Simulation summary

With DFT (r2SCAN), we obtain for KSc₂ThTe₂ [P4/mmm] a compression modulus of 42 GPa.
With r2SCAN+rVV10, we obtain for Ag₂Te₂Se [R-3m] a compression modulus of 61 GPa.
With DFT (r2SCAN), we obtain for La4Bi2MgO4 [I4/mmm] a compression modulus of 78 GPa.
With DFT (r2SCAN), we obtain for Pb₂Ti₃O₈ [C2/m] a compression modulus of 76 GPa.
With r2SCAN+rVV10, we obtain for Li₂Ru₄Ga₂Al₃ [I4/mmm] a compression modulus of 86 GPa.
With DFT (r2SCAN), we obtain for IrSb [P63/mmc] a compression modulus of 178 GPa.
Calculations on KGdHfO₄ [Cmcm] with DFT (r2SCAN) yield a compression modulus of 149 GPa.
With DFT (r2SCAN), we obtain for NiSe [Cmcm] a compression modulus of 89 GPa.
Calculations on CsRbCu2TiO4 [Ima2] with r2SCAN+rVV10 yield a compression modulus of 25 GPa.
Calculations on Pt₆AlSn₅ [P-62m] with DFT (r2SCAN) yield a compression modulus of 146 GPa.
Calculations on LuGa3 [P63/mmc] with DFT (r2SCAN) yield a compression modulus of 81 GPa.
With DFT (r2SCAN), we obtain for HgMoO₄ [C2/c] a compression modulus of 72 GPa.
With DFT (r2SCAN), we obtain for Ti9Ni7Ge8 [Pm] a compression modulus of 164 GPa.
With r2SCAN+U, we obtain for Ti₃Nb₂O₁₀ [P4₂/mnm] a compression modulus of 202 GPa.
Calculations on YZrMnAl₃ [P6₃mc] with DFT (r2SCAN) yield a compression modulus of 93 GPa.
With DFT (r2SCAN), we obtain for AgF [P6₃/mmc] a compression modulus of 72 GPa. As measured, AgF (6-coordinated, Fm-3m) has a bulk modulus of 61 GPa.